Simulation summary

* Hg2ZnTe3 (Cc, No. 9), temperature: 300, mass of: Hg, mass: 112.4: Boltzmann equation in r2SCAN+rVV10, with Hg's mass set to 112.4 orientation-averaged phonon thermal conductivity at 300 K from the Boltzmann transport equation using r²SCAN and a modified mass for one element 0.86 W/mK, largest principal value of the r2SCAN BTE lattice thermal conductivity tensor at 300 K with the mass of one element artificially altered 0.98 W/mK, smallest principal component of the lattice thermal conductivity tensor at 300 K from the Boltzmann transport equation with r²SCAN and a modified mass for one element 0.75 W/mK, ratio of maximum to minimum directional lattice thermal conductivity at 300 K from the Boltzmann transport equation with r2SCAN and an altered atomic mass for one element 1.30, κ_lat (avg., isotopically pure, 300 K, r2SCAN-BTE, mass of one element modified) 0.87 W/mK, average phonon linewidth-to-frequency ratio at 300 K from the r2SCAN Boltzmann transport equation with the mass of one element modified 6.25 %